Computed values

Compound  Space group  Case  Functional  Result
MgCd4S2Se3  R3m  -4.5% uniaxial strain along [0001], other dimensions held  DFT-LDA  strain energy 14.93 meV per atom; longitudinal stress in uniaxial tension (+) or compression (−) -4.141 GPa
TiPt  P21/m  -  PBEsol+DMFT  largest long-lived d-shell local moment in the paramagnetic state 0.181 Bohr magnetons; largest instantaneous d-electron local moment 1.615 Bohr magnetons; quasiparticle mass enhancement 1.192
In<sub>2</sub>Al<sub>2</sub>P<sub>3</sub>As  P-4m2, tetragonal  +3% [110] uniaxial strain  r2SCAN meta-GGA  frequency of the lowest Γ-point optical mode (negative values denote imaginary frequencies) 54.20 cm^-1
ZrAlB<sub>4</sub>  Pmmm, orthorhombic  (1+1) SL  PET-MAD-S 1.6 (machine-learned potential)  incompressibility 178 GPa
CuIn2  Fm-3m  -  rMS-RPBEl  volume 21.0 Å³/atom
Mg<sub>2</sub>VI<sub>6</sub>  P-31m, trigonal  -  vdW-DF2  magnetic moment 0.33 μB/atom
LiPbAs  P4/nmm  -  PET-OMAD-S+D3(BJ) (machine-learned potential)  Hill-averaged shear modulus G<sub>H</sub> 23.22 GPa; Hill-averaged Young's modulus 60.23 GPa; C11 81.82 GPa; C12 35.25 GPa; C13 32.73 GPa; C33 80.10 GPa
Ta<sub>2</sub>NbRu  Fm-3m, cubic  -  PBEsol+DMFT  largest long-lived d-shell local moment in the paramagnetic state 0.110 Bohr magnetons; largest instantaneous d-electron local moment 1.708 Bohr magnetons; quasiparticle mass enhancement 1.087